Calculated properties

| Crystal | System | Functional | Remark | Total energy relative to the ferroelectric orthorhombic (Pca2_1) film [meV per formula unit] |
|---|---|---|---|---|
| HfO$_{2}$:Ba (3.12 cat%) in the monoclinic P21/c phase with compensating V_O on 1.56% of sites | coherent with the (001) plane of the polar phase at -3% biaxial strain, in its own most stable orientation, one SQS supercell (Hf$_{31}$BaO$_{63}$) | r2SCAN+rVV10 | not checked against measurements | -22.0 |
| Hf$_{0.5}$Zr$_{0.5}$O$_{2}$:Y (6.25 cat%) in the monoclinic P21/c phase with compensating V_O on 1.56% of sites | coherent with the (111) plane of the polar phase at 0% biaxial strain, in its own most stable orientation, one SQS supercell (Hf$_{15}$Zr$_{15}$Y$_{2}$O$_{63}$) | PBEsol | not checked against measurements; the monoclinic phase is strongly distorted | 34.6 |
| polar Pca2₁ HfO$_{2}$ containing Mg on 3.12% of cation sites together with compensating O-site vacancies on 1.56% of O sites | coherent with the (001) plane of the polar phase at +1% biaxial strain, in its own most stable orientation, one SQS supercell (Hf$_{31}$MgO$_{63}$) | HSE06 on r2SCAN+rVV10 geometries | not checked against measurements | -2.8 |
| polar Pca2₁ Hf$_{0.5}$Zr$_{0.5}$O$_{2}$ containing La on 6.25% of cation sites together with compensating O-site vacancies on 1.56% of O sites | coherent with the (111) plane of the polar phase at -2% biaxial strain, in its own most stable orientation, one SQS supercell (Hf$_{15}$Zr$_{15}$La$_{2}$O$_{63}$) | r2SCAN+rVV10 | not checked against measurements | 0.0 |
| P21/c-HfO$_{2}$ | coherent with the (011) plane of the polar phase at -1% biaxial strain, in its own most stable orientation | PBEsol | not checked against measurements | 0.4 |
| titanium-doped tetragonal-phase ZrO$_{2}$ (P42/nmc), doping level 6.25% of cation sites | coherent with the (111) plane of the polar phase at -3% biaxial strain, in its own most stable orientation, one SQS supercell (Zr$_{30}$Ti$_{2}$O$_{64}$) | LDA | the same calculation in r2SCAN+rVV10 missed its lab check; the tetragonal cell is distorted, and is tetragonal only on average | -44.9 |
| scandium-doped Hf$_{0.5}$Zr$_{0.5}$O$_{2}$, antipolar orthorhombic phase (Pbca), 6.25% of cation sites doped, 1.56% of oxygen sites vacant as compensation | coherent with the (111) plane of the polar phase at 0% biaxial strain, in its own most stable orientation, one SQS supercell (Hf$_{15}$Zr$_{15}$Sc$_{2}$O$_{63}$) | r²SCAN | not checked against measurements | -10.4 |
| Ba-doped tetragonal (P42/nmc) ZrO$_{2}$ with Ba on 3.12% of cation sites and compensating vacancies on 1.56% of O sites | coherent with the (111) plane of the polar phase at +2% biaxial strain, in its own most stable orientation, one SQS supercell (Zr$_{31}$BaO$_{63}$) | HSE06 on r2SCAN+rVV10 geometries | the same calculation in r2SCAN+rVV10 missed its lab check; the tetragonal cell is distorted, and is tetragonal only on average | 10.7 |
| polar Pca2₁ ZrO$_{2}$ containing Sc on 6.25% of cation sites together with compensating O-site vacancies on 1.56% of O sites | coherent with the (001) plane of the polar phase at -3% biaxial strain, in its own most stable orientation, one SQS supercell (Zr$_{30}$Sc$_{2}$O$_{63}$) | LDA | not checked against measurements | -61.8 |
| polar Pca2₁ ZrO$_{2}$ containing Sr on 3.12% of cation sites together with compensating O-site vacancies on 1.56% of O sites | coherent with the (111) plane of the polar phase at +1% biaxial strain, in its own most stable orientation, one SQS supercell (Zr$_{31}$SrO$_{63}$) | PBEsol | not checked against measurements | 0.0 |
| orthorhombic Hf$_{0.5}$Zr$_{0.5}$O$_{2}$ (space group Pbca, antipolar) | coherent with the (111) plane of the polar phase at +3% biaxial strain, in its own most stable orientation, one SQS supercell (Hf$_{16}$Zr$_{16}$O$_{64}$) | PBEsol | not checked against measurements | 3.0 |
| Pca2₁ ZrO$_{2}$ | coherent with the (111) plane of the polar phase at +1% biaxial strain, in its own most stable orientation | LDA | not checked against measurements | 0.0 |
| magnesium-doped ZrO$_{2}$, antipolar orthorhombic phase (Pbca), 3.12% of cation sites doped, 1.56% of oxygen sites vacant as compensation | coherent with the (001) plane of the polar phase at -2% biaxial strain, in its own most stable orientation, one SQS supercell (Zr$_{31}$MgO$_{63}$) | PBEsol | not checked against measurements | -37.6 |
| Hf$_{0.5}$Zr$_{0.5}$O$_{2}$:Gd (6.25 cat%) in the monoclinic P21/c phase with compensating V_O on 1.56% of sites | coherent with the (001) plane of the polar phase at +1% biaxial strain, in its own most stable orientation, one SQS supercell (Hf$_{15}$Zr$_{15}$Gd$_{2}$O$_{63}$) | PBEsol | not checked against measurements | -40.3 |
| cerium-doped tetragonal-phase Hf$_{0.5}$Zr$_{0.5}$O$_{2}$ (P42/nmc), doping level 6.25% of cation sites | coherent with the (111) plane of the polar phase at +2% biaxial strain, in its own most stable orientation, one SQS supercell (Hf$_{15}$Zr$_{15}$Ce$_{2}$O$_{64}$) | HSE06 on r2SCAN+rVV10 geometries | the same calculation in r2SCAN+rVV10 missed its lab check; the tetragonal cell is distorted, and is tetragonal only on average | 22.1 |
| polar Pca2₁ Hf$_{0.5}$Zr$_{0.5}$O$_{2}$ containing Ga on 6.25% of cation sites together with compensating O-site vacancies on 1.56% of O sites | coherent with the (111) plane of the polar phase at +2% biaxial strain, in its own most stable orientation, one SQS supercell (Hf$_{15}$Zr$_{15}$Ga$_{2}$O$_{63}$) | PBEsol | not checked against measurements | 0.0 |
| ZrO$_{2}$:Ge (Pca2₁, Ge on 6.25% of cation sites) | coherent with the (111) plane of the polar phase at 0% biaxial strain, in its own most stable orientation, one SQS supercell (Zr$_{30}$Ge$_{2}$O$_{64}$) | PBEsol | not checked against measurements | 0.0 |
| yttrium-doped ZrO$_{2}$, antipolar orthorhombic phase (Pbca), 6.25% of cation sites doped, 1.56% of oxygen sites vacant as compensation | coherent with the (001) plane of the polar phase at +2% biaxial strain, in its own most stable orientation, one SQS supercell (Zr$_{30}$Y$_{2}$O$_{63}$) | HSE06 on r2SCAN+rVV10 geometries | not checked against measurements | -8.3 |
| HfO$_{2}$:Si (Pca2₁, Si on 6.25% of cation sites) | coherent with the (001) plane of the polar phase at -1% biaxial strain, in its own most stable orientation, one SQS supercell (Hf$_{30}$Si$_{2}$O$_{64}$) | HSE06 on r2SCAN+rVV10 geometries | not checked against measurements | 0.0 |
| cerium-doped tetragonal-phase HfO$_{2}$ (P42/nmc), doping level 6.25% of cation sites | coherent with the (111) plane of the polar phase at +3% biaxial strain, in its own most stable orientation, one SQS supercell (Hf$_{30}$Ce$_{2}$O$_{64}$) | HSE06 on r2SCAN+rVV10 geometries | the same calculation in r2SCAN+rVV10 missed its lab check; the tetragonal cell is distorted, and is tetragonal only on average | 13.0 |
| yttrium and tantalum co-doped ZrO$_{2}$, antipolar orthorhombic phase (Pbca), at 6.25% and 6.25% of cation sites, respectively | coherent with the (001) plane of the polar phase at +2% biaxial strain, in its own most stable orientation, one SQS supercell (Zr$_{28}$Y$_{2}$Ta$_{2}$O$_{64}$) | r²SCAN | not checked against measurements | -10.4 |
| substoichiometric antipolar Pbca HfO$_{2}$ missing 1.56% of its oxygen atoms, with the vacancies uncompensated | pseudomorphic to the polar phase's (001) plane biaxially strained by -2%, adopting its own minimum-energy orientation, Hf$_{32}$O$_{63}$ cell | r2SCAN+rVV10 | not checked against measurements | -49.1 |
| Al-doped tetragonal (P42/nmc) HfO$_{2}$ with Al on 6.25% of cation sites and compensating vacancies on 1.56% of O sites | coherent with the (001) plane of the polar phase at -2% biaxial strain, in its own most stable orientation, one SQS supercell (Hf$_{30}$Al$_{2}$O$_{63}$) | r²SCAN | the same calculation in r2SCAN+rVV10 missed its lab check; the tetragonal cell is distorted, and is tetragonal only on average | 16.3 |
| monoclinic Hf$_{0.5}$Zr$_{0.5}$O$_{2}$, space group P21/c, with Ge substituted on 6.25% of the cation sublattice | coherent with the (001) plane of the polar phase at 0% biaxial strain, in its own most stable orientation, one SQS supercell (Hf$_{15}$Zr$_{15}$Ge$_{2}$O$_{64}$) | LDA | not checked against measurements | -27.9 |